Calculated properties

Formula; Space group; Method; Result
Sr₆SiO₈; Fm3̄m; r²SCAN; conduction-band effective mass 0.44 m_e
Ir₄YSr; F4̄3m; rev-vdW-DF2; average volume per atom 18.4 Å3/atom